Computed values

monoclinic hafnium oxide, Ba on the Hf site complexed with W on the Hf site (Ba_Hf–W_Hf), charge -1, spin 1/2, about C1 symmetry, nucleus: O with 1 W at 2.11 Å and 3 Hf at 2.20 to 2.30 Å, 2.11 Å from the atom with the most spin by DD-PBE0 on HSE06 geometries -> a_iso(¹⁷O) -3.69 MHz, A_dip(¹⁷O) (A∥ = A_iso + 2A_dip) -5.86 MHz, Voronoi atomic spin population ρ 0.046 electrons
α-quartz germanium dioxide, H in an interstitial position (Hᵢ), net magnetization 1 μB (q = 0), 0 μB (q = -1) by HISS (remark: one charge is never the lowest (negative U); this method missed its lab check) -> (0/−1) CTL above the VBM 5.22 eV, (0/−1) CTL below the CBM 1.69 eV
non-crystalline WO₃, reaction W-O + NH3 → W-NH2 + H-O of one molecule with one W-O bond, at a representative 1.69 Å bond between W and O, attacked W bonded to 6 O, the O that leaves bonded to 1 W by r2SCAN on r2SCAN+rVV10 geometries (remark: not checked against measurements; a learned potential made the glass; other bonds change too; its cells are open ones, with large voids; the search is unsure in glasses with a metal) -> energy of the pre-reaction complex relative to the gas-phase molecule and the bare glass -1.14 eV
product complex for the gas-phase abstraction reaction Zn(C₂H₅)₂ + O → Zn(CH₃CH)(C₂H₅) + OH, on the triplet surface by ωB97X-D3(BJ) -> C–H distance (bond broken in the reaction) 4.14 Å, Mayer bond order (MBO) of the C–H bond cleaved during the reaction 0.00, O–H separation for the bond created by the reaction 0.96 Å, oxygen-hydrogen bond order from Mayer analysis for the bond that the reaction forms 0.96
m-zirconia, Ti on the Zr site complexed with an O vacancy (Ti_Zr–V_O), charge +1, spin 1/2, on the O site with 3 Zr at a mean 2.09 Å, about C1 symmetry, nucleus: O with 1 Ti at 2.12 Å and 3 Zr at 2.14 to 2.25 Å, 2.12 Å from the atom with the most spin by r2SCAN on HSE06 geometries (remark: in a test radical the isotropic part was over 25% off the all-electron value) -> a_iso(¹⁷O) -6.33 MHz, A_dip(¹⁷O) (A∥ = A_iso + 2A_dip) -2.72 MHz
amorphous indium-gallium oxide (2:1 In:Ga), O atom (of a hydroxyl; neighbours In at 2.09 Å (which has 5 O), In at 2.14 Å (6 O), In at 2.55 Å (6 O); H at 0.992 Å; 0.99 Å from the defect) at interstitial H (charge +1; as a hydroxyl; nearest metals In at 2.5 Å, In at 2.5 Å, In at 2.8 Å, In at 3.0 Å and In at 3.1 Å) by r2SCAN with half a core hole (remark: such values missed their lab check; a learned potential made the glass) -> O K-edge NEXAFS onset shift referenced to the same atom without the defect 2.10 eV, centre-of-gravity shift of the O K-edge absorption spectrum with respect to the same atom in the defect-free cell 1.47 eV
HNMe2 adsorbed on α-cristobalite SiO2(101) with 4.9 Si-H per nm², adsorbed as the whole molecule, 0.61 per square nanometre by ωB97M-V//r2SCAN+rVV10 (remark: not checked against measurements) -> adsorption energy, defined as E(adsorbate/surface) − E(surface) − E(free adsorbate) -0.44 eV
amorphous multicomponent oxide with In, Ga and Zn cations in a mole ratio of 2:3:1, O atom (bonded to 2 In, 1 Ga and 1 Zn at 1.89 to 2.43 Å), quenched structure 8, no defects by r2SCAN with semicore states (remark: such values missed their lab check; a learned potential made the glass) -> ¹⁷O quadrupolar coupling constant C_Q -1.68 MHz